amorphous InGaZnO4, Zn atom (neighbours O at 1.99, 2.00 and 2.00 Å; nearest metal Zn at 2.70 Å; 1.91 Å from the defect) with the most spin in its sphere at an O vacancy holding one H (charge 0; as H on metal; the missing O was bonded to 1 Ga and 3 Zn; nearest metals Zn at 1.7 Å, Zn at 1.9 Å, Ga at 2.1 Å, Zn at 2.2 Å and In at 3.4 Å) by DFT-r2SCAN (remark: a learned potential made the glass; it may ionize in a larger cell; this form is never the stable one in HSE06) -> net s spin on the atom (in its PAW sphere) 0.083 electrons, net p spin on the atom (in its PAW sphere) 0.060 electrons, net d spin on the atom (in its PAW sphere) -0.006 electrons